When anatase-structured TiO₂ ((001) film strained 50% of the way to the lattice of CaRuO3, space group I41/amd, the ideal anatase cell's axes a ≤ b) is calculated with PBEsol on r2SCAN+rVV10 geometries (remark: this method missed its lab check), the ion-clamped dielectric constant in the a direction is 6.89, the clamped-ion permittivity along the b axis is 6.89 and the high-frequency dielectric constant along c is 6.33. When Al on Si's site next to a vacancy of N in beta-Si3N4 (P63/m) (charge -1, spin 1/2, on the N site with 3 Si at a mean 1.73 Å, about Cs symmetry, nucleus: N with 3 Si at 1.74 to 1.78 Å, 1.78 Å from the atom with the most spin) is calculated with DD-PBE0 on HSE06 geometries, the isotropic ¹⁴N hfcc is 9.82 MHz, the axial part b of the ¹⁴N hyperfine interaction (A∥ = a_iso + 2b) is 0.82 MHz, the ¹⁴N nuclear quadrupole coupling constant is -2.44 MHz and the Voronoi atomic spin population ρ is 0.015 electrons. We ran RPBE on Au6/Ag(111) (unreacted with the surface) (remark: the same calculation in r2SCAN+rVV10 missed its lab check; a larger cell may hold a lower, longer shape) and found that its energy of the heaped or upright form less the flat-lying form is 0.23 eV. When the reaction CH₂FCH=CH₂(g) + e⁻ → CH₂FCCH₂(g) + H⁻(g) (parent molecule: 3-fluoropropene) is calculated with B2GP-PLYP-D3(BJ)//ωB97X-D3(BJ) (remark: not checked against measurements), the minimum energy thermochemically required for the reaction at 0 K is 4.07 eV. When an adatom of B on free-standing monolayer 2H-MoS2 is calculated with hybrid DFT (HSE06) (remark: the same atoms are lower as another defect; not checked against measurements), the binding energy of the free neutral atom to the sheet (positive if bound) is 2.73 eV. We ran transition-state theory on HSE06-D3(BJ)//r2SCAN+rVV10 on the reaction Ru(tmm)(CO)2* + H2 → Ru(tmm)(CO)2(H2) (which leaves the surface) on AlN(0001), with NH2 on three in four of the top Al atoms and NH3 on the rest, carrying the product of Ru(tmm)(CO)3 → Ru(tmm)(CO)2* + CO (1.00 nm² cell, gas at 10 Pa) (remark: not checked against measurements; the polar slab has an unscreened field; the precursor's own reaction is doubtful) and found that its Arrhenius activation energy at 250 °C, relative to the adsorbed state is 0.82 eV, its decadic logarithm of the rate coefficient in s⁻¹ for reaction out of the adsorbed state at 250 °C is 4.0, its log kb (base 10, backward reaction, s⁻¹) at 250 °C is 5.8 and its log10 of the reactive sticking probability at 250 °C is -8.2. When the gas-phase dissociation WOCl4(PMe3)⁻ → WOCl3(PMe3) + Cl⁻ is calculated with ωB97M-V//ωB97X-D3(BJ) (remark: not checked against measurements), the ΔE of dissociation at 0 K is 1.93 eV. When the reaction Mo(acac)3(g) + 15/4 CH3OH(g) → Mo(s) + 39/4 CO(g) + 9 CH4(g) (acac: acetylacetonate) is calculated with RPBE//rev-vdW-DF2 (remark: this method missed its lab check, putting depositions too far uphill), the ΔE_rxn (electronic) is 3.36 eV, the free energy change of the reaction at 200 °C, 1 bar of each gas is -7.72 eV, the free energy change of the reaction at 300 °C, 1 bar of each gas is -9.76 eV and the free energy change of the reaction at 400 °C, 1 bar of each gas is -11.77 eV. When the O-site Cl dopant in a-Ga₂O₃ (O site, originally CN = 3 with r(O–Ga) = 1.90, 1.90, 1.98 Å, EC − EF = 0, w.r.t. ½Cl₂ and ½O₂) is calculated with DFT (r2SCAN) (remark: a learned potential made the glass; not checked against measurements; one site in one model), the formation energy in charge state +1 is 2.89 eV and the formation energy in charge state -1 is 3.80 eV. We ran DFT (r2SCAN) on interstitial Rh in diamond cubic Si (Fd-3m) (net spin 2 μB at charge +1 and 1 μB at charge 0) (remark: such energies were too low in their lab check) and found that its vertical optical emission energy, conduction band to defect, charge +1 before capture is 0.74 eV. We ran r2SCAN+rVV10 on the reaction O-H* + MoO2Cl2 → O-MoO2Cl* + HCl at a full inhibitor layer of butanoic acid (bound by nPrCOOH + OH* → C4H7O2* + H2O; 4.5 per nm²) on amorphous Al2O3 with 7.2 OH per nm² (1.11 nm² cell) (remark: not checked against measurements; one patch of a glass that a learned potential made; the slab has a lower form) and found that its reaction energy between isolated reactants and isolated products is 1.18 eV. We ran HSE06-D3//r2SCAN+rVV10 on SiMe3Cl adsorbed on hydroxylated wurtzite ZnO(0001), with 5.6 bridging OH per nm² (coverage 0.92 per nm², intact) (remark: not checked against measurements; the slab has an unscreened polarization field; at best metastable, as a reacted form is lower in r2SCAN+rVV10) and found that its adsorption energy E_ads (negative = exothermic) is -0.68 eV. We ran a collision-limit estimate on ωB97M(2)//PBE0-D3(BJ) on the gas-phase reaction Ge(triaz)2 → Ge(triaz) + triaz (triaz: 1,3-diisopropyltriazenido) (remark: not checked against measurements) and found that its common logarithm of an upper bound on the high-pressure-limit rate constant in s⁻¹ at 200 °C is -10.7, its common logarithm of an upper bound on the high-pressure-limit rate constant in s⁻¹ at 300 °C is -5.0 and its common logarithm of an upper bound on the high-pressure-limit rate constant in s⁻¹ at 400 °C is -1.0. When LuAuIn (P6̄2m) (r2SCAN-relaxed structure) is calculated with LAK + Boltzmann transport with a constant mean free path (remark: the same calculation in r2SCAN missed its lab check; so anisotropic that a polycrystal's value can lie far from the mean), the apparent carrier density 1/(e·abs(⟨RH⟩)) at 295 K is 0.320 ×10²² cm⁻³ and the 295 K Hall mobility per nm of MFP is 8.09 cm²/(V s). When the Σ11 (332)[1-10] symmetric tilt grain boundary in rock-salt TiN is calculated with PBEsol + Landauer transport (remark: the same calculation in r2SCAN missed its lab check on pure metals' clean boundaries), the RA is 1.11 fΩ m², the R̄ is 59.2 % and the Landauer G/A is 0.5351 ×10¹⁵ S/m². When a free pair of neutral phosphorus and iodine atoms (lowest-energy electronic solution found, vs. two non-interacting atoms) is calculated with scalar-relativistic MP2 (remark: not checked against measurements), the two-body interaction energy at 1.6 Å separation is 11.67 eV, the two-body interaction energy at 1.8 Å separation is 2.976 eV, the two-body interaction energy at 2 Å separation is -0.714 eV and the two-body interaction energy at 2.2 Å separation is -2.037 eV. When Hf₅Ir₃ (P6₃/mcm) (r2SCAN-relaxed structure) is calculated with HSE06 + Boltzmann transport with a constant relaxation time (remark: the same calculation in r2SCAN missed its lab check on Hall coefficients for a constant mean free path; so anisotropic that a polycrystal's value can lie far from the mean), the low-field ordinary Hall constant at 295 K for a field applied along the a direction (positive if hole-like) is -3.94 ×10⁻¹⁰ m³/C, the ordinary Hall coefficient R0 in the low-field limit (T = 295 K, H ∥ c, negative for electrons) is -25.8 ×10⁻¹⁰ m³/C and the directional mean of the ordinary Hall coefficient for ωcτ ≪ 1 at 295 K (RH < 0 for electrons) is -11.2 ×10⁻¹⁰ m³/C. When the reaction Ir(EtCp)(cod)(g) + 30 H2O(g) → Ir(s) + 15 CO2(g) + 81/2 H2(g) (cod: 1,5-cyclooctadiene) is calculated with rev-vdW-DF2 (remark: this method missed its lab check, putting depositions too far uphill), the ΔE_rxn (electronic) is 14.35 eV, the free energy change of the reaction at 200 °C, 1 bar of each gas is -5.64 eV, the free energy change of the reaction at 300 °C, 1 bar of each gas is -8.30 eV and the free energy change of the reaction at 400 °C, 1 bar of each gas is -11.08 eV. We ran LAK on r2SCAN geometries on an O atom (neighbours Ga at 1.87 Å (which has 4 O), Zn at 1.91 Å (3 O), Zn at 2.07 Å (4 O), Zn at 2.10 Å (4 O); 2.84 Å from the defect) at an O vacancy (charge +2; the missing O was bonded to 4 Zn; nearest metals Zn at 1.9 Å, Zn at 2.4 Å, Zn at 2.7 Å, Zn at 2.8 Å and Ga at 3.1 Å) in amorphous gallium zinc oxide with an atomic Ga:Zn ratio of 1:5 (remark: such values missed their lab check; a learned potential made the glass; includes a lasting rearrangement of the glass) and found that its ¹⁷O C_Q is 2.44 MHz and its quadrupolar asymmetry is 0.17. When In₂O₃ with an amorphous structure (melt-quench model no. 4, without defects) is calculated with HSE06 ΔSCF on r2SCAN geometries (remark: such values missed their lab check; a learned potential made the glass), the shift of the mean ΔBE (O 1s − In 3d) from its value in crystalline In₂O₃ is -0.10 eV. We ran rev-vdW-DF2//r2SCAN+rVV10 on the removal of one surface atom as GeH2(g) on Si₀.₅Ge₀.₅(100)-(2×1) with one H per dimer atom, at an adsorbed HCl amount of 2.4 nm⁻² (1.23 nm² surface cell) (remark: not checked against measurements; a rebuilt layer, which a real surface needn't reach; an upper bound; one random arrangement of the alloy) and found that its removal energy of the most easily removed site found, with surface species providing any ligands is 2.56 eV. We ran HSE06 on r2SCAN+rVV10 geometries on wurtzite GaN with Zn on 12.5% of the cation sites and Si on 12.5% of the cation sites (stress-free, one quasi-random Ga36Zn6Si6N48 cell, lowest unconstrained path found for polarization reversal in 48 formula units) (remark: not checked against measurements) and found that its polarisation switching barrier is 93.5 meV per formula unit. We ran PBEsol on HSE06 geometries on Zr on Si's site next to a vacancy of O in alpha-quartz SiO2 (P3221) (charge -1, spin 1/2, about C1 symmetry, nucleus: Si with 4 O at 1.58 to 1.63 Å, 3.27 Å from the atom with the most spin) and found that its Voronoi atomic spin population ρ is 0.008 electrons. When a defect pair of a zirconium-site vacancy and a hydrogen interstitial in ordered Hf₀.₅Zr₀.₅O₂ (Pc) (polar orthorhombic phase, Hf and Zr in alternate (001) planes, charge -3, atom: O with 2 Hf at 2.06 to 2.09 Å and 1 Zr at 2.13 Å, 2.3 Å from the defect) is calculated with HSE06 ΔSCF on r2SCAN geometries (remark: such values missed their lab check), the O 1s BE shift referenced to the same crystallographic site in the pristine host is -1.28 eV and the O 1s core-level shift with respect to the site-averaged pristine bulk value is -1.03 eV. When AlHCl* dissociation to AlH* + Cl* at the (110) surface of tungsten is calculated with harmonic transition-state theory on RPBE//rev-vdW-DF2, the decadic logarithm of the forward rate coefficient in s⁻¹ at 200 °C is 2.6, the decadic logarithm of the forward rate coefficient in s⁻¹ at 300 °C is 4.3, the decadic logarithm of the forward rate coefficient in s⁻¹ at 400 °C is 5.4 and the log10(k_rev/s⁻¹) at 300 °C, per site at unit coverages is 8.5. When an O atom (neighbours Ga at 1.89 Å (which has 4 O), In at 2.05 Å (5 O), In at 2.09 Å (6 O); 3.39 Å from the defect) at interstitial H (charge -1; as H on metal; nearest metals Ga at 1.6 Å, Zn at 2.4 Å, Zn at 2.4 Å, Zn at 2.8 Å and In at 3.0 Å) in amorphous InGaZnO4 of low density (5.24 g/cm³) is calculated with HSE06 ΔSCF on r2SCAN geometries (remark: not checked against measurements; a learned potential made the glass; usually not the lowest form at this charge; without the cell's charged background, about 0.2 eV higher per unit of positive charge), the ΔEB(O 1s) with respect to the pristine-film O average is -0.54 eV. We ran r2SCAN on PBEsol geometries on amorphous solid Ru₈₀C₂₀ (rapidly cooled from the liquid state) (remark: not fully relaxed; a learned potential made the glass) and found that its approximate ruthenium share of the summed partial densities of states at the Fermi energy is 98 % and its approximate carbon share of the summed partial densities of states at the Fermi energy is 2 %. When the aqueous cleavage of the Si-O bond of Si(OH)2(O⁻)-OSiH3 (a cluster model of SiO2 in an alkali) by water (helped by H3PO4) (3 additional explicit water molecules, 1 M etchant, associative mechanism) is calculated with ωB97M-V/C-PCM//B3LYP-D4 (remark: this method missed its lab check; the change with temperature is unreliable), the common logarithm of the transition-state theory (TST) rate per bond per second in 1 molar etchant at 80 °C is 3.9 and the common logarithm of the transition-state theory (TST) rate per bond per second in 1 molar etchant at 160 °C is 5.5. We ran PBE0-D3(BJ)/SMD//B3LYP-D4 on the aqueous cleavage of the Si-N bond of Si(CH3)(NH2)2-NHSiH3 (a cluster model of SiCN) by HF with H3O⁺ (3 further explicit waters, etchant at 1 mol/L, its parts already together, associative path) (remark: this method missed its lab check; in ωB97M-V/SMD it lies below a neighboring minimum, so is no barrier from that side) and found that its ΔG(TS2, 2 H transfers) vs. separated reactants at 25 °C is -60.5 kJ mol⁻¹ and its Gibbs energy ΔG of transition state 3 (hydrogen transfer step) with respect to infinitely separated reactants at 25 °C is -57.6 kJ mol⁻¹. When a parallel bilayer of ZrS2 on H-MoTe2 sliding from AbA BcA to AbA CaB stacking (atomic planes listed from the bottom, A/B/C for anions, layers strained to share one in-plane unit cell) is calculated with optB86b-vdW (remark: not checked against measurements), the unit-cell parameter is 3.581 Å. When the reaction RuCp2* + O* → Ru(Cp)* + cyclo[CH(O)CHCHCHCH]* on Ru(10-11) is calculated with RPBE//rev-vdW-DF2 (remark: the path may rise further; only an estimate, as no saddle converged), the transition-state energy relative to the separately adsorbed reactants is 1.60 eV. We ran rev-vdW-DF2 on the elementary step MoH₂* + H* → MoH* + H₂* on hexagonal MoSi₂(101̄1) with Si termination (remark: this method puts whole depositions too far uphill; the surface itself rearranges; an adsorbed atom has sunk below the surface) and found that its ΔEr (each adsorbed species calculated separately) is 0.80 eV.